First-principles data

Vacancy-assisted scandium migration in TiSi2 (Fddd) (occupying the Ti lattice site, associated with a missing Ti atom, lattice constants in the order c > b > a) was studied in optB86b-vdW on r²SCAN geometries (remark: the same calculation in r2SCAN missed its lab check; an upper bound), where its activation energy of diffusion at a fixed vacancy concentration equals 3.68 eV.

Interstitial Ag in α-Ga2O3 (R-3c) was studied in r²SCAN (remark: the spin is unsure; a lower state may be missing), where its no. of unpaired electrons for defect charge +4 equals 1, its no. of unpaired electrons for defect charge +3 equals 2, its no. of unpaired electrons for defect charge +2 equals 1, its no. of unpaired electrons for defect charge +1 equals 0.0, its on-site magnetic moment of Ag in the +4 charge state, integrated over the PAW sphere equals 0.29 Bohr magnetons and its on-site magnetic moment of Ag in the +3 charge state, integrated over the PAW sphere equals 0.71 Bohr magnetons.

Mg on Zr's site next to Nb on Zr's site in monoclinic ZrO2 (P21/c) (charge -2, spin 1/2, about C1 symmetry) was studied in PBEsol on HSE06 geometries, where its total spin population on the Mg atoms equals 0.00 electrons, its total spin population on the Nb atoms equals 0.64 electrons, its total spin population on the O atoms equals 0.23 electrons and its total spin population on the Zr atoms equals 0.14 electrons.

Within rev-vdW-DF2, the band of the O-H stretch of hydrogen-bonded OH bonded to Ge (the higher in wavenumber of 2 such; one mode per cell) at the reacting site after the step Ge-O-H* + Hf(NMe2)4 → Ge-O-Hf(NMe2)3* + HNMe2 (earlier: GeCl4 binds at O-H and loses Cl as HCl, then H2O replaces the grafted group's Cl with OH, releasing HCl (three times)) on α-cristobalite SiO2(101) slab bearing 4.9 single silanols (≡Si-OH) per square nanometer of surface (cell area 1.6 nm²) (remark: such values missed their lab check in r2SCAN+rVV10; the product may have lower forms) is found to have a harmonic frequency ω of 3245 1/cm.

Within r²SCAN-D4/SMD//B3LYP-D4 with no outer waters and a literature proton hydration energy, the aqueous equilibrium [Zn(C2H7O7P2)(H2O)4]⁺ ⇌ [Zn(C2H6O7P2)(H2O)4] + H⁺ (ligand, in any protonation state: 1-hydroxyethane-1,1-diphosphonate) (remark: the same calculation in ωB97M-V/SMD missed its lab check; the method's mean absolute error on like measurements is 4.0 log units) is found to have an acidity constant pK_a at 25 °C of -3.1.

Be on In's site next to N on P's site in zinc-blende InP (F-43m) (charge +2, Cs symmetry, local vibrational mode: the highest of 9 found about its light atoms, shared by the defect's Be and N) was studied in RPBE at r²SCAN's lattice, where its harmonic frequency calculated in the 64-atom host supercell with one k-point equals 1065 1/cm.

a Sn monomer at a close-packed step on Mo(110) was studied in transition-state theory on PBEsol with r²SCAN+rVV10's prefactor (remark: the same calculation in r2SCAN+rVV10 missed its lab check on barriers; the prefactor is assumed, and may be tenfold off), where its Γex per path for step descent at 25 °C equals 1.6e-05 s⁻¹, its Γex per path for step descent at 100 °C equals 0.042 s⁻¹, its Γex per path for step descent at 250 °C equals 350 s⁻¹ and its Γex per path for step descent at 400 °C equals 52000 s⁻¹.

Within r²SCAN+rVV10, the etch step (*Ge)2(*GeH)Ge• + Cl2(g) → (*Ge)2(*GeH)GeCl + Cl(g) (the dangling bond taking Cl from Cl2) on Ge(100)-(2×1), with one H on each dimer atom (1.28 nm² cell) (remark: without the halogen atom's spin-orbit coupling) is found to have a zero-point vibrational energy (ZPVE) correction to the pre-reaction adsorption energy of 0.01 eV.

Within RPBE, F diffusion along the Σ7 (321)[-111] symmetric tilt grain boundary in bcc W (remark: the same calculation in r2SCAN missed its lab check) is found to have an energy change on segregation from the lowest-energy site in bulk W (negative if energetically favourable) of -2.89 eV.

An N atom (in C6H19N3OTa; bonded to 2 C and Ta; one of 2 alike) of the adsorbed product of the step O-Ta(NMe2)4* + H2O → O-Ta(NMe2)3(OH)* + HNMe2 (earlier: Ta(NMe2)5 binds at O-H and loses NMe2 as HNMe2) on amorphous InGaZnO4 with 6.9 OH per nm² (coverage 0.86 per nm²) was studied in r²SCAN on r²SCAN+rVV10 geometries (remark: one small patch, and a learned potential made the glass; the surface is metastable, as it has a lower form; the product may have lower forms), where its Bader charge on N in the ground state equals -1.25 e, its net Bader charge of the core-ionized nitrogen atom, core-hole charge included equals -1.18 e, its adsorbate's uptake of Bader electrons in response to core ionisation (overstates the charge transfer) equals 0.18 and its full span of initial-state N 1s XPS shifts within the set of like atoms (highest − lowest) equals 0.10 eV.

Within DD-r²SCAN, the complex formed by a titanium substitutional on silicon and a phosphorus substitutional on carbon (Ti_Si–P_C) in 4H-SiC (on the quasi-cubic site of C and the quasi-cubic site of Si, net spin 0 μB at charge +1 and 1 μB at charge 0) (remark: such values missed their lab check) is found to have a reorganisation energy λ for q = +1, starting at the q = 0 equilibrium geometry of 0.38 eV, a Huang–Rhys factor in charge state +1, starting from the geometry of charge state 0 of 5.6, an effective phonon energy at charge +1, +1/0 configuration coordinate of 60 meV, a reorganisation energy λ for q = 0, starting at the q = +1 equilibrium geometry of 0.38 eV, a Huang–Rhys factor in charge state 0, starting from the geometry of charge state +1 of 5.7 and an effective phonon energy at charge 0, +1/0 configuration coordinate of 59 meV.

the aqueous reaction NH2OH + GeH(GeH3)3 → GeH(GeH3)2(ONH2) + GeH4 (undissociated molecules at 1 mol/L in pure water, no explicit solvent) was studied in DLPNO-CCSD(T)/CBS//B3LYP-D4 plus ωB97M-V/SMD solvation (remark: checked against only a few measurements), where its free energy of reaction ΔGr (T = 25 °C) equals 23.3 kJ mol⁻¹.

A hafnium interstitial (Hf_i) in α-quartz GeO2 (in the lowest-energy configuration along its migration path) was studied in HSE (remark: a rival form or path lies close; not checked against measurements), where its charge-state +4 relaxation volume, Fermi level pinned to the valence band edge equals -19.0 Å³ and its defect relaxation volume in charge state +4 at EF = E_CBM equals 16.9 Å³.

Within RPBE, intergranular diffusion of F along the Σ5 (210)[001] symmetrical tilt boundary in fcc Rh (remark: the same calculation in r2SCAN missed its lab check) is found to have a ΔE_sub of F relative to the most stable F state there of 0.00 eV and an interstitial F energy relative to the most stable F site there of 0.06 eV.

Within r²SCAN, a free-standing (11-20) nanofilm (thickness 0.85 nm) of Al3Ir (P6_3/mmc) (4-layer slab) is found to have a relaxed d_1,2 (top layer = 1) of 2.143 angstrom, a relaxed d_2,3 (top layer = 1) of 2.160 angstrom and a relaxed d_3,4 (top layer = 1) of 2.143 angstrom.

Within r²SCAN+rVV10, a C atom (bonded to 2 H, C and Si) of intact adsorbed (3-aminopropyl)triethoxysilane on Cu(111) (clean surface) (surface coverage 0.67 nm⁻²) is found to have an interatomic distance between bonded C and H atoms of 1.10 angstrom, a d(C–C) of 1.53 angstrom, an interatomic distance between bonded C and Si atoms of 1.85 angstrom and a height h above the top non-H atom of the adsorbate-free slab of 3.6 angstrom.